Computed values

- Ba₆Cr₅SiO₁₆ (space group R32): r²SCAN+U total magnetic moment per atom 0.0 μB/atom
- CaPd₃O₄ (space group Pm3̄n): DFT (PBE) total magnetic moment per atom 0.0 μB/atom
- Fe2IBr3 (space group Pm): r²SCAN+rVV10 total magnetic moment per atom 0.0 μB/atom
- YAcO₂Cl₂ (space group Imma): DFT (r2SCAN) total magnetic moment per atom 0.0 μB/atom